Calculations on CdThV₂O₈ (space group I4̄m2) with r²SCAN+rVV10 yield a bulk modulus B0 of 137 GPa.

With DFT-r2SCAN, we obtain for ZnCr₂S₄ (zinc thiochromite) (space group Imma) a heat of formation of -1.0 eV per atom.

With DFT-PBE, we obtain for TiIrAl (space group P6₃/mmc) a heat of formation of -0.8 eV per atom.

Calculations on RhVO₄ (rhodium orthovanadate) (space group P2₁/c) with DFT-r2SCAN yield a crystal density of 5.98 g/cc, an energy relative to the most stable decomposition products of -21 meV atom⁻¹ and an energy of cohesion of 5.41 eV per atom.